Simulation summary

Within r²SCAN, Ta2WMoN4 (P3m1) (at 4 GPa) is found to have a density of states within about 0.2 eV of the Fermi level of 0.289 states/eV per atom.
Within GGA-PBEsol, SrIn₂CdCl₆ (R3, No. 146) (fixed CaIn₂CdCl₆ cell) is found to have a mean distance to the nearest neighbour of 2.698 Å and a mean distance from the Sr site to its 6 nearest neighbours of 2.799 Å.
Within Stillinger-Weber (force field), ordered Cd₀.₅Zn₀.₅S₀.₇₅Te₀.₂₅ (R3m, No. 160) is found to have a lowest optical phonon at the zone centre (negative if imaginary) of 48.90 cm⁻¹.
B₄P₂BiSb (P3m1, No. 156) was studied in GGA-PBEsol, where its reflectance at 589 nm equals 33.28 %, its refractive index at 589 nm equals 3.718, its extinction coefficient at 589 nm equals 0.175, its refractive index at 193 nm equals 1.641 and its extinction coefficient at 193 nm equals 3.224.
Au₅Ni₄ (C2/m, No. 12) (AFM stacking of FM (010) layers) was studied in GGA-PBEsol, where its calculated band gap equals 0.00 eV.
Within HSE, GdCoPbSi2 (Fmm2) is found to have a magnetic moment of 1.40 μB/atom.
Pt₂NiAgCo₈ (P2/m, No. 10) (+2% uniaxial deformation along [010], cell otherwise fixed) was studied in EAM (force field), where its energy relative to the unstrained cell equals 3.127 meV/atom and its uniaxial stress, positive in tension equals 4.116 GPa.
Within DSH, C12H12Br12 (P-1) is found to have a calculated smallest direct gap of 6.048 eV.
TiSnPtS₆ (Cm, No. 8) was studied in r2SCAN+rVV10, where its volume equals 20.5 Å³/atom.
ordered ZrS₀.₅Se₁.₂₅Te₀.₂₅ (P3m1, No. 156) (+1.5% biaxial strain parallel to (0001)) was studied in r2SCAN+D3(BJ), where its volume equals 26.0 Å³/atom.
Within HSE, Cs₂PbHgCl₆ (Fm3̄m, No. 225) (ε_[111] = -2.4%, uniaxial) (remark: doubtful) is found to have an electron effective mass of 0.28 m_e.
Within r²SCAN, Ti₃HfCN₃ (P4/mmm, No. 123) (ε_[110] = +4.5%, uniaxial) is found to have a calculated band gap of 0.00 eV.
Within SCAN, Be₂Mg₃Se₂Te₃ (R3m, No. 160) (fixed Be₂Cd₃Se₂Te₃ cell) is found to have a hole mass (harmonic mean over directions) of 0.496 m_e.
Within PET-MAD-S 1.6+D3(BJ) (machine-learned potential), Al₅C₃N (P6₃mc, No. 186) is found to have a shear modulus (Hill average) of 113.9 GPa, a Young's modulus (Hill average) of 276.0 GPa, an elastic constant C11 of 317.0 GPa, an elastic constant C12 of 113.5 GPa, an elastic constant C13 of 49.32 GPa and an elastic constant C33 of 375.6 GPa.
C₁₆H₁₅ (P1̄, No. 2) was studied in rVV10, where its volume equals 8.6 Å³/atom.
ordered Sr₃Si₀.₇₅Ge₀.₂₅O (Pm, No. 6) (ε_[001] = -1.5%, uniaxial) was studied in r²SCAN, where its longest distance from Sr to its first shell of neighbours equals 2.570 Å and its mean transverse strain equals 0.310 %.
Within HSE, ZnGaF₅ (Immm, No. 71) is found to have a calculated band gap of 6.45 eV.
Hf2MnNi3 (R-3m) was studied in PET-OMat-S (machine-learned potential), where its bulk modulus equals 145 GPa.
Within DFT-LDA, BaIrIn₂ (Cmcm, No. 63) (P = 3 GPa) is found to have a calculated band gap of 0.00 eV.
Mo₄W₅ (C2/m, No. 12) was studied in r²SCAN, where its lattice constant a equals 9.485 Å, its lattice constant b equals 4.476 Å, its lattice constant c equals 8.209 Å, its density equals 15.17 g/cm³, its mean distance to the nearest neighbour equals 2.735 Å and its β of the conventional cell equals 125.1 °.
Within GGA-PBEsol, Na2Zn2BiAs (P-4m2) is found to have a calculated band gap of 0.00 eV.
Within r²SCAN, InB₄P₄Sb (Imm2, No. 44) is found to have a density of states within about 0.2 eV of the Fermi level of 0.060 states/eV per atom.
Ti₂Ni₇ (C2/m, No. 12) was studied in SevenNet-l3i5 (machine-learned potential) (remark: without LO-TO splitting), where its highest zone-center phonon equals 388 cm-1.
Within HSE, Pd₂AgCu₃ (I4/mmm, No. 139) (I4/mmm ordered phase, 56% dissimilar pairs) (remark: doubtful: it includes the strain energy of another functional's geometry) is found to have an energy relative to the P4/mmm order of -8.294 meV/atom.